Calculated properties

- gas-phase ion-pair formation e⁻ + MoCpCl(CO) → MoCpCl⁻ + CO⁺ + e⁻: CCSD(T)//ωB97X-D3(BJ) (remark: not checked against measurements; some of this molecule's thresholds have a large triples correction) thermochemical threshold energy at 0 K 14.32 eV
- gas-phase dissociative ionization e⁻ + SiF(OMe)3 → Si(OMe)3 + F⁺ + 2 e⁻: CCSD(T)//ωB97X-D3(BJ) (remark: not checked against measurements) thermochemical threshold energy at 0 K 24.44 eV
- gas-phase dissociative electron attachment e⁻ + V(NtBu)H3 → V(NtBu)H2⁻ + H: PBE0-D3(BJ)//ωB97X-D3(BJ) (remark: not checked against measurements) thermochemical threshold energy at 0 K 0.56 eV
- gas-phase ion-pair formation e⁻ + Ga(NH2)(NHtBu)2 → Ga(NH2)(NHtBu)⁻ + NHtBu⁺ (rearranged) + e⁻: ωB97M-V//ωB97X-D3(BJ) (remark: not checked against measurements) thermochemical threshold energy at 0 K 6.90 eV
- the gas-phase dissociative electron attachment e⁻ + Cr(CO)4 → Cr(CO)3⁻ + CO: CCSD(T)//ωB97X-D3(BJ) (remark: not checked against measurements; some of this molecule's thresholds have a large triples correction; a ground state's spin is unsure) thermochemical threshold energy at 0 K 0.63 eV
- pyridine⁺ + LaCl₃ + 2 e⁻ channel of gas-phase electron-impact ionization of LaCl₃(py), py: pyridine: r2SCAN-D4//ωB97X-D3(BJ) (remark: not checked against measurements) thermochemical threshold energy at 0 K 10.16 eV
- gas-phase dissociative ionization e⁻ + SbMe2(NEt2) → SbMe(NEt2) + CH3⁺ + 2 e⁻: r2SCAN-D4//ωB97X-D3(BJ) (remark: not checked against measurements) thermochemical threshold energy at 0 K 12.32 eV
- the gas-phase dissociative ionization e⁻ + Mn(OH)(acac) → Mn(acac)⁺ + OH + 2 e⁻, acac: acetylacetonato: ωB97M-V//ωB97X-D3(BJ) (remark: not checked against measurements) thermochemical threshold energy at 0 K 10.55 eV